First-principles data

Within r²SCAN, interstitial C at the coincidence interface of Si-terminated CoSi2(111) with N-terminated wurtzite AlN(000-1) (one solute atom per 1.10 nm², matched at 9:13 surface cells, rotated by 13.9°, AlN strained by 0.7% and 0.7%) (remark: not checked against measurements; an idealized interface, with no sites tried inside the AlN; it's nearly two separate defects in one place; on the faces it's nearly two separate defects; the conductor would break within itself first; includes a transfer of charge that parted faces wouldn't have) is found to have a free-surface segregation energy from its most stable form, which pushes one Co off its site into an interstice, in bulk CoSi2 (negative if bound) (solute on the AlN fracture surface) of -3.61 eV.